Calculated properties

orthorhombic As2 In3 P1 (Cmc21) was studied in PET-MAD-S 1.6 (machine-learned potential), where its Debye temperature from elastic constants equals 252.1 K.